Within GGA-PBE, GaC₆ (P6/mmm) is found to have a volume per atom of 14.5 A^3/atom. Co₃NiSi₈ (Cmmm) (+2% uniaxial strain along [010]) was studied in GGA-PBEsol, where its a-axis length equals 7.463 Å, its cell length b equals 10.87 Å, its c-axis length equals 3.736 Å, its density ρ equals 5.045 g/cc, its nearest-neighbor distance averaged over all atoms equals 2.298 Å and its min. Co–1NN distance equals 2.289 Å. Within DFT-LDA, TiTaN₂ (P6̄m2) is found to have an a-axis length of 2.920 Å, a c-axis length of 5.278 Å, a density ρ of 10.94 g/cc, a nearest-neighbor distance averaged over all atoms of 2.134 Å, a min. Ta–1NN distance of 2.154 Å and a first-shell Ta bond distance (max.) of 2.154 Å. Within HSE06@PBE, a sheet of PdTe2 (+1% biaxial strain in its plane) is found to have a valence band maximum below the vacuum level of 5.70 eV. Within r²SCAN, Mg2Bi (I4/mmm) is found to have a heat of formation of -0.01 eV per atom. Within PBE+D3(BJ), kochkarite (PbBi₄Te₇) is found to have a volume per atom of 33.4 A^3/atom. Within PET-MAD-S 1.6 (machine-learned potential), ZrTiN2 (P4/mmm) is found to have a volume per atom of 11.0 A^3/atom. Within PW91, BaSr2MgSn2O8 (P-3m1) is found to have an effective mass of electrons of 0.36 m_0. Cs2MoNaF6 (Fm-3m) (-1.2% biaxial strain in the (111) plane) was studied in GGA-PBE, where its largest local spin magnetic moment μ_spin equals 1.700 μ_B, its E_strain equals 1.109 meV/atom and its half-trace of the in-plane stress tensor (compression negative) equals -0.823 GPa. Within vdW-DF2, ReMoO6 (P4mm) is found to have a minimum optical phonon frequency ω_min at the Γ point (imaginary modes negative) of -40.34 cm-1. SnGeSi (Pmm2) (+1.5% uniaxial strain along [001]) was studied in GFN1-xTB (tight binding), where its volume per atom equals 26.1 A^3/atom. Within GGA-PBEsol, BaCoSO (Cmcm) (+0.75% uniaxial strain along [010]) is found to have a volume per atom of 18.4 A^3/atom. AlB2As3 (Cmc21) (at 16 GPa) was studied in RPBE, where its theoretical electronic band gap equals 0.00 eV. Within GGA-PBE, ordered Mg₀.₅Cd₀.₅Te (P4̄m2) is found to have a static relative permittivity of 9.8. GeNiSi (F4̄3m) (+2% biaxial strain in the (001) plane) was studied in RPBE, where its density of electronic states g(E) within roughly 0.2 eV on either side of the Fermi level equals 0.357 states/eV per atom, its average Fermi velocity equals 7.419 10⁵ m/s, its E_strain equals 4.774 meV/atom and its half-trace of the in-plane stress tensor (compression negative) equals 2.586 GPa. Within PET-OMAD-S (machine-learned potential), GeSi₂N₄ (Pm) (+3% uniaxial strain along [010], other dimensions held) is found to have an E_strain of 13.78 meV/atom and a uniaxial stress σ (positive in tension) of 12.96 GPa. η2-AlCu (-1.2% biaxial strain in the (100) plane) was studied in PET-MAD-S 1.6 (machine-learned potential), where its E_strain equals 2.991 meV/atom and its half-trace of the in-plane stress tensor (compression negative) equals -2.892 GPa. Li2MgNb2O7 (I4/mmm) was studied in MACE-MPA-0 (machine-learned potential), where its volume per atom equals 12.2 A^3/atom. Within GGA-PBEsol, Ba₂SnPbO₆ (P4/mmm) (at 2.5 GPa) is found to have an a-axis length of 4.187 Å, a c-axis length of 8.383 Å, a density ρ of 7.870 g/cc and a nearest-neighbor distance averaged over all atoms of 2.242 Å. Within GGA-PBE, GaAsP₂Se₆ (P2₁) (+2% biaxial strain in the (100) plane) is found to have a theoretical direct gap Eg,dir of 0.567 eV. ordered Sn₀.₅Ge₀.₅O₂ (I4₁/a) was studied in WC (remark: doubtful: it includes the strain energy of another functional's geometry), where its heat of formation equals -1.67 eV per atom. Mo₂Al₃ (I4/mmm) (on the lattice of Ru2Al3) was studied in GGA-PBE, where its nearest-neighbor distance averaged over all atoms equals 2.611 Å and its mean distance between the molybdenum site and the 14 closest atoms equals 2.789 Å. Within DFT-LDA, CoNi₃GeSi₃ (Pm) (+2% biaxial strain in the (001) plane) (remark: doubtful: the average over energy may be far from the value at the Fermi level itself, and can even change the other way) is found to have a density of electronic states g(E) within roughly 0.2 eV on either side of the Fermi level of 0.295 states/eV per atom. Within PET-OMat-S (machine-learned potential), Sn2SSe (Pmm2) (-0.5% uniaxial strain along [010]) (remark: without LO-TO splitting) is found to have a highest-frequency Γ mode without LO–TO splitting of 135 cm-1. Na₂SiO₃ (Cmc2₁) was studied in r2SCAN0, where its theoretical electronic band gap equals 6.86 eV. Within HSE, a sheet of HfSe2 is found to have a CBM depth below vacuum of 4.77 eV. NdFeSi (P4/nmm) (-1.5% biaxial strain in the (001) plane) was studied in MACE-MPA-0 (machine-learned potential), where its E_strain equals 3.990 meV/atom and its half-trace of the in-plane stress tensor (compression negative) equals -2.208 GPa. Within optB88-vdW, AuAlTe2 (P3m1) (-2.4% biaxial strain in the (0001) plane) is found to have a volume per atom of 31.8 A^3/atom. Within r²SCAN, Ba2H6CoO6 (P21/c) is found to have a largest local spin magnetic moment μ_spin of 2.528 μ_B. Within GW (G0W0@LDA), Cu₂O (Pn3̄m) (+1.2% biaxial strain in the (110) plane) is found to have a theoretical direct gap Eg,dir of 1.330 eV. In experiments on unstrained Cu2O (Pn-3m), the band gap is 2.2 eV (direct). Within GGA-PBE, ZrNbC₂ (P4/mmm) is found to have an a-axis length of 3.252 Å, a c-axis length of 4.571 Å, a density ρ of 7.148 g/cc and a nearest-neighbor distance averaged over all atoms of 2.285 Å. SnGe3Si2N8 (Pm) (+1.5% uniaxial strain along [100]) was studied in GGA-PBE, where its a-axis length equals 8.133 Å, its cell length b equals 3.099 Å, its c-axis length equals 8.128 Å, its density ρ equals 4.720 g/cc, its nearest-neighbor distance averaged over all atoms equals 1.814 Å and its min. N–1NN distance equals 1.754 Å.